{"compound": "Cs3Au2I", "space_group": "#123", "method": "HSE", "E_f [eV/atom]": -0.75}
{"compound": "TaMoSi2C4", "space_group": "#156", "method": "r²SCAN", "remark": "doubtful: it includes the strain energy of another functional's geometry", "E_f [eV/atom]": 0.03}
{"compound": "MgGaInSe2STe", "space_group": "#1", "method": "SG4", "remark": "doubtful: it includes the strain energy of another functional's geometry", "E_f [eV/atom]": -0.63}
{"compound": "Sc4FeSeS2", "space_group": "#10", "method": "vdW-DF2", "E_f [eV/atom]": -1.38}